compound  symmetry  case  functional  remark  result
In3Te4  R-3m  +1% biaxial strain in the (0001) plane, other dimensions held  HSE06+D3(BJ)  -  density of states N(E) averaged over approximately E$_{F}$ ± 0.2 eV 0.175 states/eV per atom; energy relative to the unstrained structure 2.095 meV/atom; average in-plane stress (tensile positive) 1.148 GPa
LaLu$_{2}$Zn  P4mm  -  HSE03+SOC  -  density of states N(E) averaged over approximately E$_{F}$ ± 0.2 eV 0.981 states/eV per atom; ⟨v$_{F}$⟩ 2.627 10⁵ m/s
MgAl$_{2}$Ge$_{2}$  P-3m1  -  WC  -  density of states N(E) averaged over approximately E$_{F}$ ± 0.2 eV 0.173 states/eV per atom
MnZnSi  P4/nmm  -  hybrid DFT (HSE06)  not the ground state; doubtful: the cell isn't fully relaxed  density of states N(E) averaged over approximately E$_{F}$ ± 0.2 eV 0.305 states/eV per atom; spin polarization P close to the Fermi level -27.46 %; maximum local spin moment 3.969 μB
BaPtZn2Sn  I4mm  -  DFT (r2SCAN)  -  density of states N(E) averaged over approximately E$_{F}$ ± 0.2 eV 0.423 states/eV per atom; directionally averaged bare plasma frequency 4.143 eV; basal-plane Drude plasma energy ħω_p 4.087 eV; Drude plasma energy ħω_p along the c axis 4.253 eV; product of resistivity and electron mean free path, averaged over directions 20.02 10⁻¹⁶ Ω m²; ρλ figure of merit for basal-plane transport 18.44 10⁻¹⁶ Ω m²
CaAl$_{2}$SiSn  P3m1  -  N12  -  density of states N(E) averaged over approximately E$_{F}$ ± 0.2 eV 0.244 states/eV per atom
MoCu  Amm2  -  LAK  -  density of states N(E) averaged over approximately E$_{F}$ ± 0.2 eV 0.548 states/eV per atom
ordered YHfGe$_{0.5}$Si$_{0.5}$  P4mm  -  SCAN  -  density of states N(E) averaged over approximately E$_{F}$ ± 0.2 eV 0.716 states/eV per atom
NbNiGe  I4/mmm  -  vdW-DF-cx  -  density of states N(E) averaged over approximately E$_{F}$ ± 0.2 eV 0.717 states/eV per atom
Sc$_{2}$Ni$_{2}$Ga  Immm  in the Sc$_{2}$Ni$_{2}$Si lattice  DFT (r2SCAN)  doubtful: the average over energy may be far from the value at the Fermi level itself, and can even change the other way  density of states N(E) averaged over approximately E$_{F}$ ± 0.2 eV 0.701 states/eV per atom
NbWSSe$_{3}$  P3m1  (0001)-plane biaxial strain: -1.6%  GFN1-xTB (tight binding)  doubtful: it relaxed to a cell whose proportions differ from the given one's by over 8%  density of states N(E) averaged over approximately E$_{F}$ ± 0.2 eV 0.799 states/eV per atom; energy relative to the unstrained structure 4.731 meV/atom; average in-plane stress (tensile positive) -2.696 GPa
YCu$_{2}$Al$_{3}$  P6/mmm  -  DFT (r2SCAN)  -  density of states N(E) averaged over approximately E$_{F}$ ± 0.2 eV 0.234 states/eV per atom